1. CHC(C)C(CH$_{3}$)CO adsorbed on the Ru(10$\bar{1}$5) surface: rev-vdW-DF2 net Bader charge of the adsorbate -1.25 e, work function change upon adsorption at one adsorbate per 1.35 nm² -0.15 eV, highest unscaled harmonic adsorbate frequency ω$_{max}$ 3030 cm^-1
2. bare RuAl(110), surface Ru atom (bonded to 6 Al and 4 Ru, and to Cl of the adsorbate; 0.1 Å above the adsorbate-free surface's top heavy atom; one of 2 alike) beside reacted BCl3 (split into BCl2 (on Ru) and Cl (on Al and Ru)), coverage 1.00 per nm²: RPBE ΔSCF on r²SCAN+rVV10 geometries (remark: its lab check passed, but had no case like this; its calibration, in a metal, may not carry over; other products may be lower) Ru 3d5/2 core-level binding energy relative to E$_{F}$ (calibrated against one experimental peak) 278.69 eV
3. Hf(NMe2)4 adsorbed on hydroxylated monoclinic HfO2(-111), with 2.3 terminal OH, 2.3 bridging OH and 2.3 H2O per nm², coverage 0.76 per nm², reacted: split into HfC6H19N3 (with H from the surface, on Hf and O) and C2H7N (with H from the surface, unbound), 1 Hf-N bond opened: RPBE-D3//r²SCAN+rVV10 (remark: not checked against measurements; other products may be lower) E$_{ads}$ for reactive adsorption from the gas phase (negative if exothermic) -3.38 eV
4. near-interfacial H_i defect in an a-Al$_{2}$O$_{3}$/a-InGa$_{3}$Zn$_{2}$O$_{8}$ stack, 1.4 Å into the amorphous InGa3Zn2O8 from interface 2, bonded to 1 O at charge +1, bonded to 2 Ga at charge -1: DFT-HSE06 (remark: one site in one model; shallow levels aren't counted) q for E$_{VBM}$ ≤ E$_{F}$ ≤ E$_{CBM}$ in a-InGa$_{3}$Zn$_{2}$O$_{8}$ 1 e
5. the reaction SiHF3* → SiHF2* + F* on Si-terminated C49-TiSi2(021) (axes a < c < b): optB88-vdW//rev-vdW-DF2 (remark: not checked against measurements) energy change of the surface reaction, each species adsorbed on its own -0.32 eV
6. MoO$_{2}$F* → MoOF* + O* on Mo(111): harmonic transition-state theory on RPBE//rev-vdW-DF2 log₁₀ of the forward rate constant k$_{f}$ (s⁻¹) at 200 °C 5.9, log₁₀ of the forward rate constant k$_{f}$ (s⁻¹) at 300 °C 7.2, log₁₀ of the forward rate constant k$_{f}$ (s⁻¹) at 400 °C 8.2, log10 of the reverse rate constant in s⁻¹ at 300 °C, per site at unit coverages 11.3
7. a-InGaZnO (In:Ga:Zn = 10:1:1), In atom (bonded to 5 O; 3.72 Å from the defect) at an O vacancy (charge +2; the missing O was bonded to 4 In; nearest metals In at 2.2 Å, In at 2.5 Å, In at 2.6 Å, In at 2.6 Å and In at 3.7 Å): HSE06 on r²SCAN geometries (remark: such values missed their lab check, which had only other elements; a learned potential made the glass) C_Q (e²qQ/h) of ¹¹⁵In 236 MHz
8. bare Co(0001) surface, reaction aniline → C6H6N* + H* (by C-H scission), 0.84 nm² cell: r²SCAN+rVV10 (remark: not checked against measurements) reaction energy to the adsorbed products, relative to the separated reactants -1.42 eV
9. a-GaZnO (Ga:Zn = 1:2), Zn atom (bonded to 4 O at 1.87 to 2.09 Å), defect-free, quenched sample 1: r²SCAN with semicore states (remark: such values missed their lab check; a learned potential made the glass) zinc-67 quadrupolar coupling C_Q -26.0 MHz
10. In$_{2}$O$_{3}$ in the amorphous phase, O atom (bonded to 3 In; 2.69 Å from the defect) at an O vacancy (charge 0; the missing O was bonded to 4 In; nearest metals In at 1.8 Å, In at 2.0 Å, In at 2.6 Å, In at 3.0 Å and In at 3.7 Å): LAK on r²SCAN geometries (remark: such values missed their lab check; a learned potential made the glass; it may ionize in a larger cell) ¹⁷O quadrupole coupling C_Q (eQV_zz/h) 5.81 MHz
11. the gas-phase dissociation Ru(PhEt)(C4H6) → Ru(PhEt) + 1,3-C4H6, PhEt: ethylbenzene, ligand: butadiene: r²SCAN-D4//ωB97X-D3(BJ) (remark: not checked against measurements) dissociation energy at 0 K 3.69 eV
12. amorphous InGaZnO$_{4}$ surface bearing 6.9 OH groups per nm², reaction O-In(NMe2)2* + H2O → O-In(NMe2)(OH)* + HNMe2 (co-reactant's ligand exchange; following O-H* + In(NMe2)3 → O-In(NMe2)2* + HNMe2; the grafted In is bonded to one O and one OH of the surface), 1.16 nm² cell: RPBE//r²SCAN+rVV10 (remark: r2SCAN+rVV10 missed its lab check on barriers; a barrierless path may exist; one patch of a glass that a learned potential made) activation barrier relative to the adsorbed state 0.18 eV, E$_{TS}$ − E(separated reactants) -0.10 eV, ΔE‡_rev (adsorbed products) 0.91 eV, max(E$_{j}$ − E$_{i}$) over all states i and later states j of the reaction path, including the desorbed state 0.67 eV
13. solid Ag(C8H23Si3)(C11H20N2) (C8H23Si3 has SMILES CC[Si-]([Si](C)(C)C)[Si](C)(C)C, C11H20N2 has SMILES CC(C)(C)n1[c-][n+](C(C)(C)C)cc1), molecular crystal, space group P-1, 2 formula units per primitive cell: r²SCAN+rVV10//rev-vdW-DF2 (remark: the same calculation in rev-vdW-DF2 missed its lab check on differences between like compounds; melting and decomposition are ignored; a very soft mode may overstate the entropy and pressure) log₁₀[p$_{vap}$(25 °C)/Pa] -7.2, log₁₀[p$_{vap}$(125 °C)/Pa] -0.5, log₁₀[p$_{vap}$(175 °C)/Pa] 1.8, log₁₀[p$_{vap}$(225 °C)/Pa] 3.5, sublimation temperature T$_{sub}$ at a vapour pressure of 1 mmHg 458 K
14. an isolated pair of neutral Li and Pd atoms, lowest electronic state found, relative to the separate atoms: scalar-relativistic Hartree-Fock (remark: not checked against measurements) V(r = 1.4 Å) 4.052 eV, V(r = 1.5 Å) 2.532 eV, V(r = 1.6 Å) 1.514 eV, V(r = 1.8 Å) 0.361 eV
15. h-BN-like AlN with 8.33% Gd substitution on the cation sublattice, layers constrained to be planar, clamped to the wurtzite phase's (0001) plane at 0% biaxial strain, one quasi-random Al44Gd4N48 cell: r²SCAN+rVV10 mean Bader charge on Al atoms 2.52 e, mean Bader charge on Gd atoms 1.83 e, mean Bader charge on N atoms -2.46 e
16. a-InGaZnO (In:Ga:Zn = 1:4:1) with one O atom replaced by N, at an O site originally bonded to Ga at 1.85 Å, Ga at 1.91 Å, Ga at 2.01 Å: DD-PBE0 (remark: a learned potential made the glass; not checked against measurements, and a related check on crystals missed; one site in one model) E$_{CBM}$ - E(−1/+1) 1.08 eV, E(−1/+1) - E$_{VBM}$ 2.75 eV
17. a-Al$_{2}$O$_{3}$ with an OH site density of 7.2 sites/nm², butanoic acid adsorbed, 1.11 nm² cell: optB88-vdW//r²SCAN+rVV10 (remark: not checked against measurements; one patch of a glass that a learned potential made; the slab has a lower form) adsorption energy for molecular (undissociated) adsorption, negative if favourable -1.56 eV
18. α-quartz SiO$_{2}$, Cd$_{Si}$, net spin 1 μB at charge +1 and 0 μB at charge 0: HISS (remark: it has rearranged away from the named sites; the same atoms are lower as another defect; such barriers missed their lab check, and real ones can be far lower) nonradiative hole capture barrier in the Marcus approximation, charge state 0 before capture 0.03 eV
19. adsorbed O atoms on the Ni-terminated δ-Ni$_{2}$Si(100) facet (b < a < c setting), 1.05 nm² cell: RPBE//rev-vdW-DF2 (remark: not checked against measurements) mean reaction energy per adsorbate for forming the adlayer from O$_{2}$(g), at 1.0 nm⁻² -2.31 eV, mean reaction energy per adsorbate for forming the adlayer from O$_{2}$(g), at 3.8 nm⁻² -2.27 eV, mean reaction energy per adsorbate for forming the adlayer from O$_{2}$(g), at 5.7 nm⁻² -2.16 eV
20. solid Al2(C6H11O)2Cl4 (C6H11O has SMILES [O-]C1CCCCC1), molecular crystal, space group P-1, 1 formula unit per primitive cell: rev-vdW-DF2 (remark: this method missed its lab check on differences between like compounds; melting and decomposition are ignored; this method overstates metal-organics' vapor pressures, on average over tenfold; this functional's sublimation energies depend on the pseudopotentials) log₁₀[p$_{vap}$(25 °C)/Pa] -6.9, log₁₀[p$_{vap}$(150 °C)/Pa] 0.4, log₁₀[p$_{vap}$(200 °C)/Pa] 2.2, log₁₀[p$_{vap}$(250 °C)/Pa] 3.7, sublimation temperature T$_{sub}$ at a vapour pressure of 1 mmHg 471 K
21. wurtzite AlN with Sc on 41.7% of the cation sites, with the dopants filling adjacent basal planes in turn, stress-free, Al28Sc20N48 cell, single domain: DFT-PBEsol 33 component of the piezoelectric stress tensor e 1.88 C/m2, 31 component of the piezoelectric stress tensor e -0.57 C/m2, 15 component of the piezoelectric stress tensor e -0.33 C/m2, piezoelectric stress constant e$_{31}$,f of a clamped thin film -1.70 C/m2
22. ZrO2 (Pca21), B on Zr's site: r²SCAN with HSE06 band edges (remark: the host's gap may be too narrow; the carriers probably lie mostly on the host's atoms; this method missed its lab check) E(+1/+2) - E$_{VBM}$ 0.83 eV, E$_{CBM}$ - E(+1/+2) 4.67 eV, E(−1/+1) - E$_{VBM}$ 1.16 eV, E$_{CBM}$ - E(−1/+1) 4.33 eV
23. electron ionization of gaseous GeH$_{2}$(CO) with neutral loss of GeH$_{2}$ to leave CO⁺ and 2 free electrons: B2GP-PLYP-D3(BJ)//ωB97X-D3(BJ) (remark: not checked against measurements) thermodynamic threshold (T = 0 K) 14.76 eV
24. an isolated pair of neutral H and Ga atoms, lowest electronic state found, classical scattering by the repulsive part of the potential, by centre-of-mass energy: scalar-relativistic r²SCAN (remark: not checked against measurements) elastic momentum-transfer cross section Q$_{m}$ at 100 eV 0.805 Å², elastic momentum-transfer cross section Q$_{m}$ at 300 eV 0.358 Å², elastic momentum-transfer cross section Q$_{m}$ at 1000 eV 0.130 Å², elastic momentum-transfer cross section Q$_{m}$ at 3000 eV 0.0403 Å²